Calculated properties

| crystal | case | functional | remark | result |
|---|---|---|---|---|
| clean W(110) surface | reaction Hf(NMe2)4 → C8H23HfN4* + H* (by C-H scission; Hf(NMe2)4 = tetrakis(dimethylamido)hafnium) at a full inhibitor layer of octylphosphonic acid (bound by OctPO3H2 → PC8H18O3* + ½ H2; 5.4 per nm²), less one molecule per cell,, at a gas pressure of 10 Pa, in a 1.48 nm² simulation cell | transition-state theory on rev-vdW-DF2//r²SCAN+rVV10 | not checked against measurements; from a constrained structure, not a true saddle; the inhibitors move aside, over an unknown barrier; the reference layer relaxed to a lower form; with estimated vibrations | log10 of the surface reaction rate constant relative to the adsorbed state, k in s⁻¹, T = 250 °C -56.9 |
| amorphous SiO2 with 4.1 Si-CH3 per nm² | reaction RuCp2 → Ru(C5H5)* + C5H5* (opening one of the surface's Si-O bonds; RuCp2 = bis(cyclopentadienyl)ruthenium), 1.45 nm² cell, gas at 10 Pa | transition-state theory on ωB97M-V//r²SCAN+rVV10 | r2SCAN+rVV10 missed its lab check on sticking probabilities; may include the release of crowding strain; one patch of a glass that a learned potential made; the saddle may be that of another motion; the slab may have a lower form | Arrhenius E_a of the reaction from the adsorbed state at 250 °C 4.62 eV; log10 of the surface reaction rate constant relative to the adsorbed state, k in s⁻¹, T = 250 °C -32.1; log10 of the rate constant of the reverse reaction in s⁻¹ at 250 °C 10.1; log10 of the site-normalised forward rate (s⁻¹) at 250 °C, reverse step neglected -39.3 |
| clean Cu(100) surface | reaction Ru(tmm)(CO)3 → C7H5O3Ru* + H* (by C-H scission; Ru(tmm)(CO)3 = tricarbonyl(trimethylenemethane)ruthenium), at a gas pressure of 10 Pa, in a 1.01 nm² simulation cell | transition-state theory on optB88-vdW//r²SCAN+rVV10 | r2SCAN+rVV10 missed its lab check on sticking probabilities; the adsorbed molecule has a nearly broken bond | Arrhenius E_a of the reaction from the adsorbed state at 250 °C 1.66 eV; log10 of the surface reaction rate constant relative to the adsorbed state, k in s⁻¹, T = 250 °C -3.3 |
| clean (100) surface of TiN | tricarbonyl(trimethylenemethane)ruthenium adsorbed on a full inhibitor layer of pinacolborane (bound by HBpin → HBpin*; 2.2 per nm²), less one molecule per cell,, simulation cell cross-section 1.78 nm² | transition-state theory on r²SCAN+rVV10 | not checked against measurements; its electronic state is in doubt; the inhibitors move aside, over an unknown barrier; with estimated vibrations | Arrhenius E_des for intact molecular desorption at 250 °C 1.20 eV; log10 of the prefactor of molecular desorption in s⁻¹ at 250 °C 19.3; log10[k_des,mol (s⁻¹)] at 150 °C 5.0; log10[k_des,mol (s⁻¹)] at 250 °C 7.8; log10[k_des,mol (s⁻¹)] at 350 °C 9.6 |
| amorphous HfO2 with 6.7 OH per nm², carrying the product of Mo(cht)(CO)3 → Mo(cht)(CO)2* + CO | reaction Mo(cht)(CO)2* + H2 → Mo(cht)(CO)(H2)* + CO (with further changes of bonds), 1.19 nm² cell | ωB97M-V//r²SCAN+rVV10 | not checked against measurements; a higher saddle may lie on the way; a lower path may exist; one patch of a glass that a learned potential made; the precursor's own reaction is doubtful; the reference surface relaxed to a lower form; the surface rearranged as it relaxed | surface reaction barrier starting from the adsorbed state 2.29 eV; transition-state level, with the zero of energy at the separated reactants 2.17 eV |
| clean Ru(0001) surface | hydridodimethylaluminium adsorbed, simulation cell cross-section 1.01 nm² | rev-vdW-DF2//r²SCAN+rVV10 | this method missed its lab check on desorption | adsorption energy for molecular (undissociated) adsorption, negative if favourable -2.50 eV |
| β-Si3N4(0001) with 6.0 Cl and 6.0 NH per nm² | reaction N-H* + HfCp(NMe2)3 → N-Hf(C5H5)(NMe2)2* + HNMe2 (HfCp(NMe2)3 = (cyclopentadienyl)tris(dimethylamido)hafnium), 1.50 nm² cell, gas at 10 Pa | transition-state theory on ωB97M-V//r²SCAN+rVV10 | r2SCAN+rVV10 missed its lab check on sticking probabilities; a higher saddle may lie on the way; an unconfirmed saddle; an upper limit; the final products' energy is unknown; the product isn't quite the equation's; with estimated vibrations | log10 of the net rate per site in s⁻¹ at 150 °C, ignoring competing reactions -38.9; log10 of the net rate per site in s⁻¹ at 250 °C, ignoring competing reactions -32.7; log10 of the net rate per site in s⁻¹ at 350 °C, ignoring competing reactions -28.5; log10 of the net rate per site in s⁻¹ at 450 °C, ignoring competing reactions -25.4 |